Calculated properties

compound; space group; system; method; remark; result
ScAgSn; P63mc; Cd at the Sn position, substituted fraction x = 1/12; HISS; -; density of states within about 0.4 eV of the Fermi level 0.212 states/eV per atom
ordered Rb0.8K0.2F; Immm; neutral F vacancy (site 2 of 3), relative to the pure elements, supercell of 30 atoms; r²SCAN+D3(BJ)-ATM; doubtful: it includes the strain energy of another functional's geometry; formation energy 6.48 eV
ordered In0.2Al0.8P0.6As0.4; Imm2; -; DFT (r2SCAN); -; hole mass (harmonic mean over directions) 0.326 m_e
Sc5SnBi4; I4/m; (100) surface plane, d_slab = 9.4 Å; HISS; -; density of states within about 0.2 eV of the Fermi level 0.362 states/eV per atom